First-principles data

Task: estimate the PBEsol on r2SCAN geometries result for La dissolved in Ag (Fm3̄m) (remark: the same calculation in r2SCAN missed its lab check on differences between solutes).
Answer: equilibrium activation energy of diffusion by vacancies, from its most stable site 1.29 eV